We ran RPBE//r2SCAN+rVV10 on the etch step (*O)2SiF2 + HF(g) → (*O)SiF3 + *OH (HF breaking the Si-O back bond, with a neighbouring group of the surface as the proton's relay) on α-quartz SiO2(0001) with a geminal silanol density of 9.7 × 10^14 OH/cm² (1.44 nm² surface cell) (remark: r2SCAN+rVV10 missed its lab check on barriers; a higher saddle may lie on the way; the saddle covers only a later part of the step) and found that its Ea from the adsorbed state is 1.37 eV and its ΔETS (relative to the separated reactants) is 1.16 eV.